{"compound": "Sb on Ta's site in amorphous Ir45Ta55", "system": "mean over sites", "method": "r2SCAN", "remark": "this method missed its lab check; a learned potential made the glass; only 2 sites gave a value; sites were chosen for an easy hop of the host's atom", "vacancy-mechanism activation energy referenced to Ta self-diffusion, ΔEm − Eb with Eb positive for attraction [eV]": -0.87}
{"compound": "Zn substituted at the Ta position in non-crystalline TaB2", "system": "mean over sites", "method": "PBEsol on r2SCAN geometries", "remark": "not checked against measurements; a learned potential made the glass; only 1 site gave a value; sites were chosen for an easy hop of the host's atom", "vacancy-mechanism activation energy referenced to Ta self-diffusion, ΔEm − Eb with Eb positive for attraction [eV]": -2.15}
{"compound": "Re substituted at the Ta position in non-crystalline Ir45Ta55", "system": "mean over sites", "method": "r2SCAN", "remark": "this method missed its lab check; a learned potential made the glass; only 2 sites gave a value; sites were chosen for an easy hop of the host's atom", "vacancy-mechanism activation energy referenced to Ta self-diffusion, ΔEm − Eb with Eb positive for attraction [eV]": 1.36}
{"compound": "Si substituted at the Ta position in non-crystalline Ir45Ta55", "system": "mean over sites", "method": "r2SCAN", "remark": "this method missed its lab check; a learned potential made the glass; only 2 sites gave a value; sites were chosen for an easy hop of the host's atom", "vacancy-mechanism activation energy referenced to Ta self-diffusion, ΔEm − Eb with Eb positive for attraction [eV]": 0.77}
{"compound": "Ge on Ta's site in amorphous Ta4N", "system": "mean over sites", "method": "PBEsol on r2SCAN geometries", "remark": "not checked against measurements; a learned potential made the glass; other atoms move most in some hops; some hops don't start from their lowest state; some hops differ from the host atom's; sites were chosen for an easy hop of the host's atom", "vacancy-mechanism activation energy referenced to Ta self-diffusion, ΔEm − Eb with Eb positive for attraction [eV]": -0.13}
{"compound": "Be on Ta's site in amorphous Cu50Ta50", "system": "mean over sites", "method": "PBEsol on r2SCAN geometries", "remark": "the same calculation in r2SCAN missed its lab check; a learned potential made the glass; only 2 sites gave a value; sites were chosen for an easy hop of the host's atom", "vacancy-mechanism activation energy referenced to Ta self-diffusion, ΔEm − Eb with Eb positive for attraction [eV]": 0.28}
{"compound": "Ti substituted at the Ta position in non-crystalline Ni50Ta50", "system": "mean over sites", "method": "RPBE on r2SCAN geometries", "remark": "the same calculation in r2SCAN missed its lab check; a learned potential made the glass; only 2 sites gave a value; sites were chosen for an easy hop of the host's atom", "vacancy-mechanism activation energy referenced to Ta self-diffusion, ΔEm − Eb with Eb positive for attraction [eV]": -0.19}